Q: What does hybrid DFT (HSE06) give for TiGeF6 [No. 146]?
A: The theoretical direct band gap is 5.08 eV.

Q: What does r²SCAN+rVV10 give for LiY2ZrON3 [R3m]?
A: The magnetization M is 0.00 μB/atom.

Q: What does HSE06+D3 give for Be3Te8SeO16F12 [No. 1]?
A: The theoretical direct band gap is 4.31 eV, the density is 4.69 g/cm³ and the decomposition energy ΔEd (compound minus competing phases) is 67 meV/atom.

Q: What does r²SCAN+U+rVV10 give for Cr2SnO5 [No. 63]?
A: The theoretical Eg is 2.15 eV.

Task: estimate the DFT (r2SCAN) result for Mn2CoZn (100) [No. 136].
Answer: E_surf 1.68 J/m^2

Q: What does r²SCAN+rVV10 give for LaYMgO4 [No. 14]?
A: The ΔEf is -3.54 eV/atom.

Task: estimate the DFT (r2SCAN) result for Nb7Fe6B8 [P6/m].
Answer: cell volume per atom 10.9 Å3/atom

Task: estimate the DFT (r2SCAN) result for Al(N3)3 [No. 82].
Answer: cell volume per atom 21.4 Å3/atom

Q: What does HSE06+D3 give for CuFeGaRhO5 [No. 156] (remark: the magnetic order is undecided)?
A: The maximum local moment m_max is 3.68 μ_B, the magnetisation μ0M is 0.00 T and the FM stabilisation energy against the most favourable competing order is -335 meV per magnetic atom.

Q: What does DFT (r2SCAN) give for Mg2B5 [C2/m]?
A: The cell volume per atom is 10.1 Å3/atom.

Task: estimate the r²SCAN+rVV10 result for AuSbS2 [No. 11].
Answer: density 5.77 g/cm³ and cohesion energy 3.33 eV/atom

Task: estimate the DFT (r2SCAN) result for Ti3Cr3GeSiSb [No. 174].
Answer: magnetization M 0.60 μB/atom

Task: estimate the r²SCAN+U result for NiTeO4 [No. 113].
Answer: density 6.33 g/cm³ and decomposition energy ΔEd (compound minus competing phases) 22 meV/atom

Q: What does DFT (r2SCAN) give for MgHfAl [C2/m] (no spin)?
A: The density is 6.40 g/cm³, the cohesion energy is 4.17 eV/atom and the total DOS at the Fermi energy is 0.46 per eV per atom.

Task: estimate the r²SCAN+D4 result for Te [No. 166].
Answer: magnetization M 0.00 μB/atom

Task: estimate the DFT (r2SCAN) result for Hf2Zr2Mn3 [No. 191].
Answer: bulk elastic modulus 93 GPa

Task: estimate the hybrid DFT (HSE06) result for BaGeO2 [No. 63].
Answer: magnetization M 0.00 μB/atom

Task: estimate the DFT (r2SCAN) result for Tl2MgO4 [No. 227].
Answer: density 8.41 g/cm³, decomposition energy ΔEd (compound minus competing phases) 86 meV/atom and cohesion energy 3.79 eV/atom

Q: What does DFT (r2SCAN) give for GdNbSiN4 [No. 62] (remark: the magnetic order is undecided)?
A: The maximum local moment m_max is 6.88 μ_B, the magnetisation μ0M is 0.00 T and the FM stabilisation energy against the most favourable competing order is 0.0 meV per magnetic atom.

Q: What does r²SCAN+U give for LiYVO4 [No. 113]?
A: The density is 4.52 g/cm³ and the decomposition energy ΔEd (compound minus competing phases) is 44 meV/atom.

Q: What does r²SCAN+rVV10 give for CuSnO3 [No. 2]?
A: The maximum local moment m_max is 0.67 μ_B, the magnetisation μ0M is 0.00 T and the FM stabilisation energy against the most favourable competing order is -13 meV per magnetic atom.

Q: What does DFT (r2SCAN) give for Ba4SnC3 [No. 12]?
A: The density is 4.50 g/cm³, the decomposition energy ΔEd (compound minus competing phases) is 14 meV/atom and the cohesion energy is 4.64 eV/atom.

Q: What does r²SCAN+rVV10 give for HfZrSnO6 [No. 14]?
A: The ΔEf is -3.16 eV/atom.

Task: estimate the DFT (r2SCAN) result for ZrVSi [P4/nmm].
Answer: ΔEf -0.81 eV/atom

Task: estimate the DFT (r2SCAN) result for Fe4CoSiB2 (310) [No. 140].
Answer: E_surf 2.42 J/m^2

Task: estimate the DFT (r2SCAN) result for Ta3Ni2Ga [No. 12].
Answer: total DOS at the Fermi energy 0.72 per eV per atom

Task: estimate the DFT (r2SCAN) result for the (0001) surface of NaYS2 [R-3m].
Answer: E_surf 0.57 J/m^2

Q: What does r²SCAN+rVV10 give for ScSbF6 [P1]?
A: The ΔEf is -3.35 eV/atom.

Q: What does DFT (r2SCAN) give for CoRu7 [No. 187]?
A: The ΔEf is 0.08 eV/atom.

Q: What does r²SCAN+rVV10 fit to orders give for VSI [No. 62]?
A: The magnon bandwidth from energy mapping is 484 meV, the Curie-Weiss temperature from energy mapping is 1132 K and the magnetic ordering temperature T_ord in the mean-field approximation (energy-mapping method) is 1132 K.

Q: What does DFT (r2SCAN) give for TiNbMn4Sb2 (113) [No. 123]?
A: The work function is 3.96 eV.

Task: estimate the DFT (r2SCAN) result for Re9Os9B2 [No. 187].
Answer: ΔEf -0.12 eV/atom